We ran GGA-PBE on WGeSi(100) (C2/m) (16.0 Å thick film) and found that its E$_{vac}$ − E$_{F}$ is 4.48 eV.
When the (001) surface of TiGeSi (C2/c) (8.7 Å film) is calculated with PW91, the E$_{vac}$ − E$_{F}$ is 3.63 eV.